Computed values

r2SCAN+U+rVV10 run on C3H9Cl3MnN2O2 in Pca21, (100) surface, ending in H over H, from the bulk band edges finished: conduction band minimum below the vacuum level = 1.6 eV
r2SCAN run on bandylite (CuBO4H4Cl), (102) slab, Cl (out of Cu2O2H2Cl2) termination above H (out of OH), O (out of BO), half a layer of H, half a layer of H, O, B (out of BO), O (out of OH), Cu2O2H2Cl (out of Cu2O2H2Cl2) and OH, from the bulk band edges finished: conduction band minimum below the vacuum level = 6.0 eV